At the optB86b-vdW+SOC level, MnFe3Al2 (Cmmm) shows a net magnetic moment of 0.25 μB/atom.